| compound | system | functional | remark | concentration of defects at which the phonon thermal conductivity at 300 K falls by 10% [cm^-3] | concentration of defects at which the phonon thermal conductivity at 300 K falls by 50% [cm^-3] |
|---|---|---|---|---|---|
| 3C-SiC | Be dopant on a Si site, charge -2, no free-carrier scattering | PBEsol (partly with r²SCAN force constants) + T-matrix and Boltzmann transport | the same calculation in r2SCAN missed its lab check on dopants that give free carriers; the defect's scattering is probably a little low; the change in the bonds probably reaches beyond the atoms calculated | 3e+19 | 5.3e+20 |
| cubic diamond (C) | H interstitial, neutral, 1 unpaired electron | r²SCAN + T-matrix and Boltzmann transport | this method missed its lab check; leaves out scattering by the defect's spin or reorientation | 6.2e+18 | 1.1e+20 |